IrMnLiO6 (space group P-31c) by r²SCAN (remark: doubtful) → crystal density 6.109 g/cc, average nearest-neighbor distance ⟨d_NN⟩ 1.912 angstrom, lattice parameter a 4.985 angstrom, cell parameter along the c axis 8.843 angstrom
Cu3Mo (space group Pmmm) by r²SCAN → crystal density 9.397 g/cc, average nearest-neighbor distance ⟨d_NN⟩ 2.500 angstrom, lattice parameter a 2.500 angstrom, b lattice parameter 3.701 angstrom, cell parameter along the c axis 5.473 angstrom, shortest Mo nearest-neighbor distance 2.500 angstrom
Zr3PtPdNiGa3 (space group P-62m) by r²SCAN → crystal density 9.217 g/cc, average nearest-neighbor distance ⟨d_NN⟩ 2.630 angstrom, lattice parameter a 7.080 angstrom, cell parameter along the c axis 6.997 angstrom, ⟨d⟩ from the Ga site to its 12 NNs 2.890 angstrom
NbV2CrN4 (space group I-4m2) by r²SCAN → crystal density 6.560 g/cc, average nearest-neighbor distance ⟨d_NN⟩ 2.075 angstrom, lattice parameter a 4.272 angstrom, cell parameter along the c axis 8.399 angstrom, ⟨d⟩ from the V site to its 6 NNs 2.118 angstrom
C6H10Se6 (space group C2), at 6 GPa by r2SCAN+D3(BJ) → crystal density 3.685 g/cc, average nearest-neighbor distance ⟨d_NN⟩ 1.337 angstrom, mean distance between the Se site and its first-shell neighbors 1.785 angstrom
ZnMgC (space group P42/mmc) by HSE → crystal density 4.575 g/cc, average nearest-neighbor distance ⟨d_NN⟩ 2.289 angstrom
Zn2LaGeO (space group Cmcm) by r²SCAN → crystal density 6.944 g/cc, average nearest-neighbor distance ⟨d_NN⟩ 2.301 angstrom, lattice parameter a 3.931 angstrom, b lattice parameter 11.19 angstrom, cell parameter along the c axis 7.789 angstrom, ⟨d⟩ from the O site to its 2 NNs 2.049 angstrom
FeWTa2 (space group P4/mmm), (110)-layered antiferromagnetic order by GGA-PBEsol → crystal density 16.38 g/cc, average nearest-neighbor distance ⟨d_NN⟩ 2.690 angstrom
SnPtZr6 (space group Pm-3) by r²SCAN → crystal density 8.465 g/cc, average nearest-neighbor distance ⟨d_NN⟩ 2.779 angstrom, lattice parameter a 5.528 angstrom, ⟨d⟩ from the Pt site to its 12 NNs 3.070 angstrom
Cd2TlFe3 (space group P4/mmm) by GGA-PBEsol → crystal density 10.35 g/cc, average nearest-neighbor distance ⟨d_NN⟩ 2.803 angstrom, lattice parameter a 2.848 angstrom, ⟨d⟩ from the Tl site to its 12 NNs 2.856 angstrom
CuMo4GeC2 (space group P-6m2) by r²SCAN → crystal density 8.670 g/cc, average nearest-neighbor distance ⟨d_NN⟩ 2.251 angstrom, lattice parameter a 3.109 angstrom, cell parameter along the c axis 12.45 angstrom, ⟨d⟩ from the Cu site to its 12 NNs 2.904 angstrom
Al2NP (space group Pmn21) by r²SCAN → crystal density 2.811 g/cc, average nearest-neighbor distance ⟨d_NN⟩ 2.016 angstrom, lattice parameter a 3.424 angstrom, b lattice parameter 6.171 angstrom, cell parameter along the c axis 5.534 angstrom, mean distance between the Al site and its first-shell neighbors 1.979 angstrom
YSc2Ga2N5 (space group I4/mmm) by r²SCAN → crystal density 5.569 g/cc, average nearest-neighbor distance ⟨d_NN⟩ 2.145 angstrom, lattice parameter a 3.218 angstrom, cell parameter along the c axis 22.36 angstrom, ⟨d⟩ from the Ga site to its 6 NNs 2.258 angstrom
Au5AgCo (space group R3m), (11-20)-layered antiferromagnetic order by GGA-PBEsol → crystal density 16.92 g/cc, average nearest-neighbor distance ⟨d_NN⟩ 2.742 angstrom
Zn2RuTi3 (space group I4/mmm), I4/mmm ordering, 56% unlike pairs by r²SCAN → crystal density 6.936 g/cc, average nearest-neighbor distance ⟨d_NN⟩ 2.673 angstrom, lattice parameter a 4.406 angstrom, cell parameter along the c axis 18.52 angstrom
W2BaO4 (space group I41/amd) by r²SCAN → crystal density 10.50 g/cc, average nearest-neighbor distance ⟨d_NN⟩ 2.204 angstrom, lattice parameter a 5.547 angstrom, cell parameter along the c axis 11.70 angstrom, ⟨d⟩ from the W site to its 6 NNs 2.143 angstrom
MgRaPH (space group P3m1) by r²SCAN → crystal density 5.126 g/cc, average nearest-neighbor distance ⟨d_NN⟩ 2.264 angstrom, lattice parameter a 4.463 angstrom, cell parameter along the c axis 5.302 angstrom, ⟨d⟩ from the P site to its 3 NNs 2.609 angstrom
Al4CoNb2 (space group Cm) by r²SCAN → crystal density 5.436 g/cc, average nearest-neighbor distance ⟨d_NN⟩ 2.611 angstrom, lattice parameter a 10.55 angstrom, b lattice parameter 2.965 angstrom, cell parameter along the c axis 7.026 angstrom, angle β between the conventional lattice vectors a and c 101.5 deg
NbV7C8 (space group P3m1) by r²SCAN → crystal density 5.516 g/cc, average nearest-neighbor distance ⟨d_NN⟩ 1.989 angstrom, lattice parameter a 3.438 angstrom, cell parameter along the c axis 16.05 angstrom, ⟨d⟩ from the V site to its 4 NNs 2.019 angstrom
Fe3As2O8 (space group P-1) by HSE → crystal density 4.423 g/cc, average nearest-neighbor distance ⟨d_NN⟩ 1.750 angstrom, lattice parameter a 5.207 angstrom, b lattice parameter 5.409 angstrom, cell parameter along the c axis 6.776 angstrom, ⟨d⟩ from the Fe site to its 4 NNs 2.060 angstrom
C5H3Cl2N (space group Fmm2) by r2SCAN+D3(BJ) → crystal density 1.650 g/cc, average nearest-neighbor distance ⟨d_NN⟩ 1.266 angstrom, lattice parameter a 6.473 angstrom, b lattice parameter 15.19 angstrom, cell parameter along the c axis 6.060 angstrom, mean distance between the Cl site and its first-shell neighbors 1.742 angstrom
CoNi2Mn (space group I4/mmm) by GGA-PBEsol → crystal density 9.035 g/cc, average nearest-neighbor distance ⟨d_NN⟩ 2.445 angstrom, lattice parameter a 3.458 angstrom, cell parameter along the c axis 7.111 angstrom, ⟨d⟩ from the Ni site to its 12 NNs 2.468 angstrom
KHCO3 (space group P-1) by r²SCAN → crystal density 2.214 g/cc, average nearest-neighbor distance ⟨d_NN⟩ 1.419 angstrom, lattice parameter a 3.674 angstrom, b lattice parameter 5.624 angstrom, cell parameter along the c axis 7.852 angstrom, ⟨d⟩ from the C site to its 3 NNs 1.295 angstrom
SnGe5Pb2 (space group Pmm2) by r²SCAN → crystal density 6.490 g/cc, average nearest-neighbor distance ⟨d_NN⟩ 2.576 angstrom, lattice parameter a 4.262 angstrom, b lattice parameter 8.677 angstrom, cell parameter along the c axis 6.200 angstrom, ⟨d⟩ from the Pb site to its 4 NNs 2.767 angstrom
C6H8In2O4 (space group P-1) by rVV10 → crystal density 2.871 g/cc, average nearest-neighbor distance ⟨d_NN⟩ 1.184 angstrom, lattice parameter a 5.219 angstrom, b lattice parameter 5.408 angstrom, cell parameter along the c axis 8.193 angstrom, ⟨d⟩ from the In site to its 3 NNs 2.127 angstrom
AlIrZrCa (space group F-43m) by r²SCAN → crystal density 8.021 g/cc, average nearest-neighbor distance ⟨d_NN⟩ 2.867 angstrom, lattice parameter a 6.621 angstrom, ⟨d⟩ from the Ca site to its 8 NNs 2.867 angstrom
In3B2P5 (space group P4/mmm) by r²SCAN → crystal density 4.990 g/cc, average nearest-neighbor distance ⟨d_NN⟩ 2.365 angstrom, lattice parameter a 2.960 angstrom, cell parameter along the c axis 19.78 angstrom, ⟨d⟩ from the B site to its 5 NNs 2.188 angstrom
BaMgZn2 (space group R3m) by r²SCAN → crystal density 4.419 g/cc, average nearest-neighbor distance ⟨d_NN⟩ 2.872 angstrom
Ni6MnMo (space group P-6m2) by r²SCAN → crystal density 9.190 g/cc, average nearest-neighbor distance ⟨d_NN⟩ 2.484 angstrom, lattice parameter a 5.050 angstrom, cell parameter along the c axis 4.116 angstrom, ⟨d⟩ from the Ni site to its 12 NNs 2.520 angstrom
VLaSrO4 (space group Fmm2) by r²SCAN → crystal density 6.026 g/cc, average nearest-neighbor distance ⟨d_NN⟩ 2.113 angstrom, lattice parameter a 5.469 angstrom, b lattice parameter 5.471 angstrom, cell parameter along the c axis 12.58 angstrom, shortest V nearest-neighbor distance 1.936 angstrom
Co2CaBaO8 (space group C2) by r²SCAN → crystal density 4.272 g/cc, average nearest-neighbor distance ⟨d_NN⟩ 1.814 angstrom, lattice parameter a 6.838 angstrom, b lattice parameter 9.505 angstrom, cell parameter along the c axis 5.376 angstrom, angle β between the conventional lattice vectors a and c 109.7 deg
PbNi3 (space group Pm-3m) by r²SCAN → crystal density 11.90 g/cc, average nearest-neighbor distance ⟨d_NN⟩ 2.664 angstrom, lattice parameter a 3.768 angstrom, ⟨d⟩ from the Ni site to its 12 NNs 2.664 angstrom